First-principles data

H-terminated Ge(111) (one H per surface Ge atom), etch step (*Ge)2GeBr2 + HBr(g) → (*Ge)GeBr3 + *GeH (HBr breaking the Ge-Ge back bond; once the site has reacted with 1 HBr), in-plane cell area of 1.25 nm² by transition-state theory on r2SCAN+rVV10 (remark: this method missed its lab check on barriers) => log10 of the forward rate per vacant site (s⁻¹) from the gas at a reactant partial pressure of 1 Torr and 25 °C -20.0, log10 of the forward rate per vacant site (s⁻¹) from the gas at a reactant partial pressure of 1 Torr and 250 °C -10.0, log10 of the forward rate per vacant site (s⁻¹) from the gas at a reactant partial pressure of 1 Torr and 600 °C -4.5, log10 of the rate constant in s⁻¹ for passage from the adsorbed state through the TS at 25 °C -14.3, log10 of the rate constant in s⁻¹ for passage from the adsorbed state through the TS at 250 °C -2.6, log10 of the rate constant in s⁻¹ for passage from the adsorbed state through the TS at 600 °C 3.6
amorphous In-Ga mixed oxide with a molar In-to-Ga ratio of 1:2, Ga atom (with a share of the trapped electrons; neighbours O at 1.92, 1.94, 2.00 and 2.04 Å; nearest metal Ga at 2.49 Å; 3.25 Å from the defect) at interstitial H (charge -1; as a hydroxyl; nearest metals Ga at 2.4 Å, In at 2.6 Å, Ga at 2.7 Å, Ga at 2.8 Å and Ga at 3.1 Å) by DFT-r2SCAN (remark: not checked against measurements; a learned potential made the glass; metals trap two of the electrons, and in HSE06 such forms are almost never as stable as charge +1; includes a lasting rearrangement of the glass; without the cell's charged background, about 0.2 eV higher per unit of positive charge; with the core hole its sign may differ) => initial-state Ga 1s core-level binding energy shift relative to the Ga average in the defect-free film 0.15 eV, Ga 1s BE shift (initial state only, same atom, defective minus pristine) -0.07 eV
(100)-oriented molybdenum with 1.3 × 10¹⁴ chlorine atoms/cm² added to its bare surface, recoil ejection of MoCl from the surface, kick along the outward normal to the group MoCl as a whole with ligands that it shared with its neighbours, which has 9 Mo-Mo and 1 Cl-Mo bonds to the surface and whose Mo lies 2.11 Å below the highest atom, 0.79 nm² cell at 0 K by r2SCAN+rVV10 on r2SCAN geometries (remark: the same calculation in r2SCAN missed its lab check on differences between elements' cohesive energies) => E_removal (neutral MoCl to infinite separation, unrelaxed) 8.04 eV
Be-doped wurtzite ZnO with Be on 25% of cation sites, +1% biaxially strained (0001) film, disorder represented by a single Zn36Be12O48 SQS, concerted polarization flip through the flat-layered hexagonal structure by DFT-PBEsol (remark: not checked against measurements) => polarization switching barrier 205.5 meV per formula unit, E_reversed − E_initial (dopants fixed in place) -2.5 meV per formula unit, Psp (half the switching charge along c) 88.9 μC/cm2
amorphous Ga-Zn mixed oxide with a molar Ga-to-Zn ratio of 1:2, O atom (bonded to 1 Ga and 2 Zn; 2.75 Å from the defect) at interstitial H (charge -1; as H on metal; nearest metals Ga at 1.7 Å, Zn at 1.7 Å, Ga at 2.6 Å, Zn at 2.9 Å and Zn at 3.3 Å) by DFT-r2SCAN (remark: such values missed their lab check; a learned potential made the glass; usually not the lowest form at this charge) => ¹⁷O quadrupole coupling constant (C_Q) 5.98 MHz, asymmetry parameter of the nuclear quadrupole interaction 0.41
α-cristobalite SiO2(101) surface with 2.4 OSi(CH3)3 and 2.4 OH groups per nm², N atom (in a molecule with no bond to the surface; bonded to 2 C) of intact adsorbed 1,2,4-triazole, surface concentration Γ = 0.61 nm⁻² by r2SCAN ΔSCF on r2SCAN+rVV10 geometries (remark: its lab check passed, but had no case like this; one of several forms of this termination) => binding energy Eb of the nitrogen 1s level with respect to the vacuum level of the surface without adsorbates (calibrated to one measured line) 404.03 eV
tetragonal NbAl3 (niobium trialuminide) (space group I4/mmm, #139), In impurity, chemical potentials bounded by the elemental phases or spontaneous vacancy formation, competing compounds not considered by DFT-r2SCAN (remark: this method missed its lab check) => activation energy for Al-vacancy-mediated diffusion at equilibrium under Nb-rich conditions, referenced to the most stable site 2.66 eV, equilibrium activation energy Q for diffusion via Al vacancies in the Al-rich limit, measured from its lowest-energy site 3.30 eV
gas-phase ligand exchange Pt(acac)2 + AlI3 → Pt(acac)I + Al(acac)I2, acac: acetylacetonate by transition-state theory with Eckart tunneling on ωB97M-V//ωB97X-D3(BJ) (remark: not checked against measurements; a far lower saddle may exist; overstated, as the saddle lies below the reactants; the pair may be trapped as a complex; another path may be far faster) => decadic logarithm of the reaction rate constant in cm³ per molecule per second at 100 °C in the high-pressure limit -15.2, decadic logarithm of the reaction rate constant in cm³ per molecule per second at 200 °C in the high-pressure limit -15.4, decadic logarithm of the reaction rate constant in cm³ per molecule per second at 300 °C in the high-pressure limit -15.5, decadic logarithm of the reaction rate constant in cm³ per molecule per second at 400 °C in the high-pressure limit -15.6